Calculated properties

SevenNet-0+D3(BJ) (machine-learned potential) predicts that Cd substituting for Al in rhombohedral BiAlO3 (R3c) (1 in 8) has an energy of substitution of 6.59 eV. LDA predicts that the (110) surface of HfTaSi (Fmmm) (4.5 Å film) has a D(E) averaged from about 0.2 eV below to about 0.2 eV above E$_F$ of 0.738 states/eV per atom. MACE-MPA-0 (machine-learned potential) gives Co$_{\mathrm{i}}^{0}$ in cubic CoNi$_3$Si$_8$ (Pm$\bar{3}$m, #221) (24-atom supercell, elemental reference states) an energy of formation of 0.01 eV. GGA-PBE gives the (001) bcc mercury surface (3.8-Å-thick slab) an ionisation energy of 5.50 eV.